Simulation summary

Na₂PdH₄ (I4/mmm, No. 139) | DD-r2SCANH with spin-orbit coupling | DD-r²SCANH direct–fundamental gap difference E_g,dir − E_g: 0.07 eV
Cs₂Se₂O₅ (C2/c, No. 15) | DD-r2SCANH with spin-orbit coupling | DD-r²SCANH direct–fundamental gap difference E_g,dir − E_g: 0.02 eV
Rb₂PdSe₂ (Immm, No. 71) | DD-r2SCANH with spin-orbit coupling | DD-r²SCANH direct–fundamental gap difference E_g,dir − E_g: 0.59 eV
PbZrS₃ (Pnma, No. 62) | DD-r2SCANH with spin-orbit coupling | DD-r²SCANH direct–fundamental gap difference E_g,dir − E_g: 0.18 eV
orthorhombic HgO | DD-r2SCANH with spin-orbit coupling | DD-r²SCANH direct–fundamental gap difference E_g,dir − E_g: 0.46 eV
α-UO₃ (P3̄m1, No. 164) | DD-r2SCANH with spin-orbit coupling | DD-r²SCANH direct–fundamental gap difference E_g,dir − E_g: 0.31 eV
beta-Li₃VO₄ | DD-r2SCANH | DD-r²SCANH direct–fundamental gap difference E_g,dir − E_g: 0.06 eV
CaMg₂Sb₂ (P3̄m1, No. 164) | DD-r2SCANH with spin-orbit coupling | DD-r²SCANH direct–fundamental gap difference E_g,dir − E_g: 0.84 eV
Cs₃Nb(O₂)₄ (I4̄2m, No. 121) | DD-r2SCANH with spin-orbit coupling | DD-r²SCANH direct–fundamental gap difference E_g,dir − E_g: 0.11 eV
rock-salt LiCl (Fm3̄m, No. 225) | DD-r2SCANH | DD-r²SCANH direct–fundamental gap difference E_g,dir − E_g: 0.00 eV
ReSi₂O₃(PO₄)₃ (P1̄, No. 2) | DD-r2SCANH with spin-orbit coupling | DD-r²SCANH direct–fundamental gap difference E_g,dir − E_g: 0.02 eV
CsSi4(SeH)3Se7 (P1) | DD-r2SCANH with spin-orbit coupling | DD-r²SCANH direct–fundamental gap difference E_g,dir − E_g: 0.08 eV
Sb₂(AsO₄)(PO₄) (Pm, No. 6) | DD-r2SCANH with spin-orbit coupling | DD-r²SCANH direct–fundamental gap difference E_g,dir − E_g: 0.39 eV
BaTiO₃ (R3m, No. 160) | DD-r2SCANH with spin-orbit coupling | DD-r²SCANH direct–fundamental gap difference E_g,dir − E_g: 0.21 eV
SrMgF4 (Cmc21) | DD-r2SCANH with spin-orbit coupling | DD-r²SCANH direct–fundamental gap difference E_g,dir − E_g: 0.00 eV
Ag₂Te₃ (C2, No. 5) | DD-r2SCANH with spin-orbit coupling | DD-r²SCANH direct–fundamental gap difference E_g,dir − E_g: 0.23 eV
RbBiCl₂F₂ (Cmcm, No. 63) | DD-r2SCANH with spin-orbit coupling | DD-r²SCANH direct–fundamental gap difference E_g,dir − E_g: 0.00 eV
HfSe2 (R-3m) | DD-r2SCANH with spin-orbit coupling | DD-r²SCANH direct–fundamental gap difference E_g,dir − E_g: 1.01 eV
PbSb₂S₄ (R3̄m, No. 166) | DD-r2SCANH with spin-orbit coupling | DD-r²SCANH direct–fundamental gap difference E_g,dir − E_g: 0.00 eV
Ca₂TiO₄ (Pnma, No. 62) | DD-r2SCANH | DD-r²SCANH direct–fundamental gap difference E_g,dir − E_g: 0.17 eV
PbLuInS₄ (Pnma, No. 62) | DD-r2SCANH with spin-orbit coupling | DD-r²SCANH direct–fundamental gap difference E_g,dir − E_g: 0.61 eV
RbBiO₂ (R3̄m, No. 166) | DD-r2SCANH with spin-orbit coupling | DD-r²SCANH direct–fundamental gap difference E_g,dir − E_g: 1.05 eV
LaAlO₃ (Imma, No. 74) | DD-r2SCANH with spin-orbit coupling | DD-r²SCANH direct–fundamental gap difference E_g,dir − E_g: 0.03 eV
CsAg₂PS₄ (C2, No. 5) | DD-r2SCANH with spin-orbit coupling | DD-r²SCANH direct–fundamental gap difference E_g,dir − E_g: 0.09 eV
Ba₂ThSnO₆ (C2/m, No. 12) | DD-r2SCANH with spin-orbit coupling | DD-r²SCANH direct–fundamental gap difference E_g,dir − E_g: 0.70 eV
SrCa₂I₆ (C2/m, No. 12) | DD-r2SCANH with spin-orbit coupling | DD-r²SCANH direct–fundamental gap difference E_g,dir − E_g: 0.25 eV
BeSiAs₂ (P4̄m2, No. 115) | DD-r2SCANH with spin-orbit coupling | DD-r²SCANH direct–fundamental gap difference E_g,dir − E_g: 0.27 eV
Cs₂CaSnO₄ (P2₁/m, No. 11) | DD-r2SCANH with spin-orbit coupling | DD-r²SCANH direct–fundamental gap difference E_g,dir − E_g: 0.04 eV
MgIn2Cl4 (I4/mmm) | DD-r2SCANH with spin-orbit coupling | DD-r²SCANH direct–fundamental gap difference E_g,dir − E_g: 0.00 eV
brannerite-type CdV₂O₆ | DD-r2SCANH with spin-orbit coupling | DD-r²SCANH direct–fundamental gap difference E_g,dir − E_g: 0.06 eV
Sr2H3I (P-3m1) | DD-r2SCANH with spin-orbit coupling | DD-r²SCANH direct–fundamental gap difference E_g,dir − E_g: 0.63 eV
NiGa₂Se₄ (I4/m, No. 87) | DD-r2SCANH with spin-orbit coupling | DD-r²SCANH direct–fundamental gap difference E_g,dir − E_g: 0.22 eV